DFT results

| crystal | space group | system | method | remark | result |
|---|---|---|---|---|---|
| cubic carbon (C) | Fd-3m | B-Mg pair (BC–MgC), charge 0, spin 1/2, about Cs symmetry, nucleus: C with 4 C at 1.53 to 1.55 Å, 2.34 Å from the atom with the most spin, mean of 2 alike | PBEsol on HSE06 geometries | - | isotropic ¹³C hyperfine coupling a 21.6 MHz; axial ¹³C hyperfine coupling b (A∥ = a + 2b) 4.40 MHz; net spin on the atom (in its Voronoi cell) 0.033 electrons |
| 4H-SiC | P63mc | Be on Si's site next to Mg on Si's site, 4H polytype, charge 0, spin 1, on the hexagonal site of Si and the hexagonal site of Si, about C1 symmetry, nucleus: C with 3 Si at 1.85 to 1.86 Å and 1 Mg at 2.16 Å, 3.39 Å from the atom with the most spin | r2SCAN on HSE06 geometries | may be spin-contaminated; in a test radical the isotropic part was over 25% off the all-electron value | isotropic ¹³C hyperfine coupling a 28.9 MHz; axial ¹³C hyperfine coupling b (A∥ = a + 2b) 15.7 MHz |